Task: estimate the r2SCAN result for Sc8NiAu2 (space group No. 12).
Answer: field gradient Vzz (Au) -19.6 ×10²¹ V/m², field gradient's asymmetry (Au) 0.49, quadrupole coupling size (Au) 260 MHz and highest NQR line (Au) 135 MHz

Q: What does r2SCAN give for ScPtGa4 (space group Cmcm)?
A: The field gradient Vzz (Pt) is 10.3 ×10²¹ V/m² and the field gradient's asymmetry (Pt) is 0.18.

Task: estimate the r2SCAN+rVV10 result for C8H16Cl2CuHg2N8 (space group P-1).
Answer: field gradient Vzz (Hg) -83.2 ×10²¹ V/m² and field gradient's asymmetry (Hg) 0.16

Task: estimate the r2SCAN result for NbRhIrPt (space group No. 47).
Answer: field gradient Vzz (Ir) -3.90 ×10²¹ V/m², field gradient's asymmetry (Ir) 0.64, quadrupole coupling size (Ir) 76.9 MHz, highest NQR line (Ir) 41.0 MHz, field gradient Vzz (Pt) 3.16 ×10²¹ V/m² and field gradient's asymmetry (Pt) 0.58

Task: estimate the r2SCAN result for Na2Hg(HF2)F4 (space group Pnnm).
Answer: field gradient Vzz (Hg) 24.4 ×10²¹ V/m² and field gradient's asymmetry (Hg) 0.32

Q: What does r2SCAN give for Ir2PdZn8 (space group No. 65)?
A: The field gradient Vzz (Ir) is -7.47 ×10²¹ V/m², the field gradient's asymmetry (Ir) is 0.99, the quadrupole coupling size (Ir) is 147 MHz and the highest NQR line (Ir) is 84.8 MHz.

Task: estimate the r2SCAN result for CoIr (space group No. 12).
Answer: field gradient Vzz (Ir) -1.19 ×10²¹ V/m² and field gradient's asymmetry (Ir) 0.23

Q: What does r2SCAN give for SrPtGa6 (space group P4/mmm)?
A: The field gradient Vzz (Pt) is 7.47 ×10²¹ V/m² and the field gradient's asymmetry (Pt) is 0.00.

Q: What does r2SCAN give for Cr3Rh4Ir (space group No. 139)?
A: The field gradient Vzz (Ir) is -6.66 ×10²¹ V/m², the field gradient's asymmetry (Ir) is 0.00, the quadrupole coupling size (Ir) is 131 MHz and the highest NQR line (Ir) is 65.7 MHz.

Task: estimate the r2SCAN result for Pt2RhGa (space group No. 123).
Answer: field gradient Vzz (Pt) -11.1 ×10²¹ V/m² and field gradient's asymmetry (Pt) 0.21

Task: estimate the r2SCAN result for AuAsO4 (space group No. 15).
Answer: field gradient Vzz (Au) -4.58 ×10²¹ V/m², field gradient's asymmetry (Au) 0.92, quadrupole coupling size (Au) 60.6 MHz and highest NQR line (Au) 34.3 MHz

Q: What does r2SCAN give for Hf2Pd3Au3 (space group No. 155)?
A: The field gradient Vzz (Au) is -23.0 ×10²¹ V/m², the field gradient's asymmetry (Au) is 0.02, the quadrupole coupling size (Au) is 304 MHz and the highest NQR line (Au) is 152 MHz.

Task: estimate the r2SCAN result for Sr4PtAu (space group No. 123).
Answer: field gradient Vzz (Au) -2.14 ×10²¹ V/m², field gradient's asymmetry (Au) 0.00, quadrupole coupling size (Au) 28.3 MHz and highest NQR line (Au) 14.1 MHz

Q: What does r2SCAN give for Mg5Au2Ga5 (space group No. 12)?
A: The field gradient Vzz (Au) is 22.1 ×10²¹ V/m², the field gradient's asymmetry (Au) is 0.01, the quadrupole coupling size (Au) is 292 MHz and the highest NQR line (Au) is 146 MHz.

Task: estimate the r2SCAN result for Zr3IrPdAuZn3 (space group P-6).
Answer: field gradient Vzz (Au) 19.0 ×10²¹ V/m², field gradient's asymmetry (Au) 0.00, quadrupole coupling size (Au) 252 MHz and highest NQR line (Au) 126 MHz

Task: estimate the r2SCAN result for Ti2NbAu (space group P4/mmm).
Answer: field gradient Vzz (Au) 24.2 ×10²¹ V/m², field gradient's asymmetry (Au) 0.00, quadrupole coupling size (Au) 320 MHz and highest NQR line (Au) 160 MHz

Task: estimate the r2SCAN+rVV10 result for Pd3AuTe6 (space group No. 146).
Answer: field gradient Vzz (Au) 3.95 ×10²¹ V/m², field gradient's asymmetry (Au) 0.00, quadrupole coupling size (Au) 52.2 MHz and highest NQR line (Au) 26.1 MHz

Q: What does r2SCAN give for Y5RuPt2 (space group No. 55)?
A: The field gradient Vzz (Pt) is -2.55 ×10²¹ V/m² and the field gradient's asymmetry (Pt) is 0.76.

Q: What does r2SCAN give for Li3IrH6 (space group No. 62)?
A: The field gradient Vzz (Ir) is 4.03 ×10²¹ V/m², the field gradient's asymmetry (Ir) is 0.29, the quadrupole coupling size (Ir) is 79.6 MHz and the highest NQR line (Ir) is 40.3 MHz.

Q: What does r2SCAN give for PbOsO3 (space group No. 227)?
A: The field gradient Vzz (Os) is -10.7 ×10²¹ V/m², the field gradient's asymmetry (Os) is 0.62, the quadrupole coupling size (Os) is 222 MHz and the highest NQR line (Os) is 118 MHz.

Q: What does r2SCAN give for AuZr2O2 (space group No. 139)?
A: The field gradient Vzz (Au) is 43.3 ×10²¹ V/m², the field gradient's asymmetry (Au) is 0.00, the quadrupole coupling size (Au) is 573 MHz and the highest NQR line (Au) is 286 MHz.

Task: estimate the r2SCAN result for ZrCoPt2 (space group P4/mmm).
Answer: field gradient Vzz (Pt) 7.00 ×10²¹ V/m² and field gradient's asymmetry (Pt) 0.31

Q: What does r2SCAN give for SrCaAu2 (space group P4/mmm)?
A: The field gradient Vzz (Au) is -2.02 ×10²¹ V/m², the field gradient's asymmetry (Au) is 0.00, the quadrupole coupling size (Au) is 26.7 MHz and the highest NQR line (Au) is 13.4 MHz.

Task: estimate the r2SCAN result for LaAuZnGe2 (space group No. 119).
Answer: field gradient Vzz (Au) -9.18 ×10²¹ V/m² and field gradient's asymmetry (Au) 0.00